Computed values

[r2SCAN+rVV10] manganese gold telluride MnAuTe4 [C2/m]: abs(C_Q) for Au = 297 MHz, max. NQR freq. (Au) = 149 MHz
[r²SCAN] Ti-Co-Rh-Ir compound TiCoRhIr [Pmmm]: abs(C_Q) for Ir = 196 MHz, max. NQR freq. (Ir) = 107 MHz
[r²SCAN] NbIrAuZn [P4mm]: abs(C_Q) for Ir = 193 MHz, max. NQR freq. (Ir) = 96.5 MHz, principal EFG component V_zz at the Au site = -7.23 ×10²¹ V/m², Au quadrupolar asymmetry parameter η_Q = 0.00, abs(C_Q) for Au = 95.7 MHz, max. NQR freq. (Au) = 47.8 MHz
[r²SCAN] lanthanum gold oxide LaAuO3 [Pbcm]: abs(C_Q) for Au = 265 MHz, max. NQR freq. (Au) = 132 MHz
[r²SCAN] V-Ni-Ir compound V2Ni5Ir2 [P-1]: abs(C_Q) for Ir = 153 MHz, max. NQR freq. (Ir) = 88.4 MHz
[r²SCAN] Ti-Ir-Sn compound TiIrSn [Pnma]: abs(C_Q) for Ir = 199 MHz, max. NQR freq. (Ir) = 113 MHz
[r²SCAN] Ba-Ni-Au compound Ba8NiAu2 [C2/m]: abs(C_Q) for Au = 102 MHz, max. NQR freq. (Au) = 52.0 MHz
[r²SCAN] Ba-Ca-Rh-In compound BaCa2RhIn [P4/mmm]: abs(C_Q) for Ca = 5.16 MHz, max. NQR freq. (Ca) = 1.10 MHz